Simulation summary

Formula & Symmetry & Theory & Result \\
\hline
orthorhombic MnNiGe & Pnma & r2SCAN & density 7.83 g/cm³; energy above competing phases 14 meV/atom; cohesive energy 4.24 eV/atom; states at Fermi level 0.45 per eV per atom \\
scandium tantalum tungsten oxide Sc₇TaW₁₂O₄₈ & P1 & r2SCAN & density 4.60 g/cm³; energy above competing phases 43 meV/atom; cohesive energy 6.67 eV/atom \\
Sr4CaO5 & R-3m & r2SCAN & density 4.74 g/cm³; energy above competing phases 18 meV/atom; cohesive energy 5.35 eV/atom \\
Fe3Ni4 & I4/mmm & r2SCAN & density 8.53 g/cm³; energy above competing phases 84 meV/atom; cohesive energy 4.69 eV/atom; states at Fermi level 0.75 per eV per atom \\